r2SCAN-D4//ωB97X-D3(BJ) run on reaction SeOCl₂(g) + e⁻ → SeCl₂⁻(g) + O(g) (remark: not checked against measurements) finished: thermodynamic energy threshold E_thr at 0 K = 1.38 eV
r2SCAN-D4//ωB97X-D3(BJ) run on electron-induced dipolar dissociation of gaseous GaCl(NH₂)₂ into Cl⁻ and Ga(NH₂)₂⁺ (remark: not checked against measurements) finished: thermodynamic energy threshold E_thr at 0 K = 7.67 eV
PBE0-D3(BJ)//ωB97X-D3(BJ) run on gas-phase dissociative ionization e⁻ + ZnH(OSiMe3) → Zn(OSiMe3) + H⁺ + 2 e⁻ (remark: not checked against measurements) finished: thermodynamic energy threshold E_thr at 0 K = 16.99 eV
B2GP-PLYP-D3(BJ)//ωB97X-D3(BJ) run on gas-phase dissociative ionization e⁻ + ZnEt2(OMe2) → ZnEt2⁺ + Me2O + 2 e⁻ (remark: not checked against measurements) finished: thermodynamic energy threshold E_thr at 0 K = 8.38 eV
B2GP-PLYP-D3(BJ)//ωB97X-D3(BJ) run on gas-phase ion-pair formation e⁻ + CS → C⁻ + S⁺ + e⁻ (remark: not checked against measurements) finished: thermodynamic energy threshold E_thr at 0 K = 16.25 eV
B2GP-PLYP-D3(BJ)//ωB97X-D3(BJ) run on gas-phase dissociative electron attachment e⁻ + GeMe(OH) → Ge(OH) + CH3⁻ (remark: not checked against measurements) finished: thermodynamic energy threshold E_thr at 0 K = 2.79 eV
PBE0-D3(BJ)//ωB97X-D3(BJ) run on the gas-phase dissociative ionization e⁻ + CFClBrI → CFClI⁺ + Br + 2 e⁻ finished: thermodynamic energy threshold E_thr at 0 K = 10.33 eV
PBE0-D3(BJ)//ωB97X-D3(BJ) run on gas-phase dissociative electron attachment e⁻ + SiMeBr → SiBr⁻ + CH3 (remark: not checked against measurements) finished: thermodynamic energy threshold E_thr at 0 K = 1.59 eV
B2GP-PLYP-D3(BJ)//ωB97X-D3(BJ) run on gas-phase dissociative electron attachment e⁻ + Zr(NMe2)2(OH) → Zr(NMe2)(OH)⁻ + NMe2 (remark: not checked against measurements; spin-contaminated) finished: thermodynamic energy threshold E_thr at 0 K = 3.61 eV
B2GP-PLYP-D3(BJ)//ωB97X-D3(BJ) run on reaction NiBr(NH₂)(g) + e⁻ → NiBr(g) + NH₂⁻(g) (remark: not checked against measurements) finished: thermodynamic energy threshold E_thr at 0 K = 1.85 eV
B2GP-PLYP-D3(BJ)//ωB97X-D3(BJ) run on dissociative electron attachment to gas-phase CH₂FCHF₂ giving CH₂FCF₂⁻ (a weakly bound complex of fragments) + H, parent molecule: 1,1,2-trifluoroethane (remark: not checked against measurements) finished: thermodynamic energy threshold E_thr at 0 K = 2.01 eV
ωB97M-V//ωB97X-D3(BJ) run on gas-phase dissociative ionization e⁻ + InCl2(OEt) → InCl2⁺ + OEt + 2 e⁻ (remark: not checked against measurements; a structure keeps a stray imaginary mode) finished: thermodynamic energy threshold E_thr at 0 K = 10.95 eV
PBE0-D3(BJ)//ωB97X-D3(BJ) run on the gas-phase dissociative electron attachment e⁻ + TaCl3(OtBu) → TaCl3⁻ + OtBu (remark: not checked against measurements; a ground state's spin is unsure) finished: thermodynamic energy threshold E_thr at 0 K = 3.23 eV
r2SCAN-D4//ωB97X-D3(BJ) run on gas-phase dissociative electron attachment e⁻ + Sb(NMe2)2 → Sb(NMe2)⁻ + NMe2 (remark: not checked against measurements) finished: thermodynamic energy threshold E_thr at 0 K = 0.90 eV
B2GP-PLYP-D3(BJ)//ωB97X-D3(BJ) run on dissociative (e,2e) ionization of gas-phase CuCl(OH) to OH⁺ and neutral CuCl (remark: not checked against measurements; the double hybrid and the other functionals disagree) finished: thermodynamic energy threshold E_thr at 0 K = 14.75 eV
PBE0-D3(BJ)//ωB97X-D3(BJ) run on dissociative electron capture by gaseous GeH₂(PH₃) to form the GeH₂⁻ anion and neutral PH₃ (remark: not checked against measurements) finished: thermodynamic energy threshold E_thr at 0 K = -0.17 eV
B2GP-PLYP-D3(BJ)//ωB97X-D3(BJ) run on the gas-phase ion-pair formation e⁻ + BH2(NMe2) → BH2⁺ + NMe2⁻ + e⁻ (remark: not checked against measurements) finished: thermodynamic energy threshold E_thr at 0 K = 13.35 eV
ωB97M-V//ωB97X-D3(BJ) run on gas-phase dissociative ionization e⁻ + Si(tBu)F3 → Si(tBu)F2 + F⁺ + 2 e⁻ (remark: not checked against measurements) finished: thermodynamic energy threshold E_thr at 0 K = 24.45 eV
r2SCAN-D4//ωB97X-D3(BJ) run on gas-phase electron-impact dissociative ionization e + AlCl₂Br → AlClBr⁺ + Cl + 2e (remark: not checked against measurements) finished: thermodynamic energy threshold E_thr at 0 K = 12.64 eV
CCSD(T)//ωB97X-D3(BJ) run on dissociative attachment (e + GeO → Ge + O⁻, gas phase) (remark: not checked against measurements; an atom's spin-orbit lowering may be too small) finished: thermodynamic energy threshold E_thr at 0 K = 5.40 eV
B2GP-PLYP-D3(BJ)//ωB97X-D3(BJ) run on electron-induced loss of a singly charged bromine cation from gas-phase BiBr₂ leaving neutral BiBr and 2 free electrons (remark: not checked against measurements) finished: thermodynamic energy threshold E_thr at 0 K = 13.94 eV
B2GP-PLYP-D3(BJ)//ωB97X-D3(BJ) run on gas-phase dissociative ionization e⁻ + nBuSH → CH3CH2CH2CHSH + H⁺ + 2 e⁻, parent molecule: 1-butanethiol (remark: not checked against measurements) finished: thermodynamic energy threshold E_thr at 0 K = 17.46 eV
PBE0-D3(BJ)//ωB97X-D3(BJ) run on gas-phase dissociative ionization e⁻ + InH2(OiPr) → InH(OiPr) + H⁺ + 2 e⁻ (remark: not checked against measurements) finished: thermodynamic energy threshold E_thr at 0 K = 16.42 eV
r2SCAN-D4//ωB97X-D3(BJ) run on electron-impact dissociative attachment of WH₂Cl₂ gas forming WH₂Cl and Cl⁻ (remark: not checked against measurements) finished: thermodynamic energy threshold E_thr at 0 K = 0.99 eV